{"compound": "In2Al2Te3S3", "space_group": "Cm", "method": "HSE06+D3(BJ)", "volume [Å³/atom]": 26.2}
{"compound": "Ca2PtAu", "space_group": "P4/mmm", "method": "TM", "volume [Å³/atom]": 21.9}
{"compound": "LaCuGe", "space_group": "No. 187", "method": "PET-OMat-S (machine-learned potential)", "volume [Å³/atom]": 22.1}
{"compound": "Ba2N2Cl", "space_group": "No. 15", "method": "r²SCAN+D3(BJ)-ATM", "volume [Å³/atom]": 23.3}
{"compound": "HfAl7", "space_group": "No. 225", "method": "DFT-PBEsol", "volume [Å³/atom]": 16.7}
{"compound": "Sc2SnSe2S2", "space_group": "No. 8", "method": "HISS", "volume [Å³/atom]": 25.0}
{"compound": "Sc6Bi4SeS", "space_group": "C2/m", "method": "SevenNet-l3i5 (machine-learned potential)", "volume [Å³/atom]": 24.4}
{"compound": "ordered Sc0.5Al0.5N", "space_group": "No. 160", "system": "+2% biaxial strain in the (0001) plane", "method": "DFT-r2SCAN", "volume [Å³/atom]": 12.8}
{"compound": "Ti2W7", "space_group": "No. 164", "method": "r²SCAN-L", "volume [Å³/atom]": 16.0}
{"compound": "Nb5Ir", "space_group": "No. 10", "method": "rMS-RPBEl", "volume [Å³/atom]": 17.1}
{"compound": "Ba4SbAs", "space_group": "P4/mmm", "method": "DFT-HSE06", "volume [Å³/atom]": 43.2}
{"compound": "Ga4PAs2Sb", "space_group": "I-4", "method": "GFN1-xTB (tight binding)", "volume [Å³/atom]": 24.7}